First-principles data

2×1-reconstructed (100) face of silicon with each row consisting of identically oriented OH–Si–Si–H dimers, band of the O-H stretch of OH bonded to Si (2 modes per cell) at the reacting site before the step O-H* + MoO2Cl2 → O-MoO2Cl* + HCl, in-plane cell area of 1.2 nm² by r2SCAN+rVV10 (remark: not checked against measurements; this method's intensities are noisy on Si and Ge, and weak ones by twofold or more) → infrared intensity (per cell, field normal to the surface) 34 km/mol
amorphous SiO2 with 4.1 OH per nm², band of the bend of OH bonded to Si (mixed with the Si-O stretch of OH bonded to Si; the 3rd highest in wavenumber of 4 such; 2 modes per cell), 1.5 nm² cell by PBEsol (remark: not checked against measurements; one small patch, and a learned potential made the glass; rough, from few k-points) → infrared intensity (per cell, summed over both in-plane directions) 380 km/mol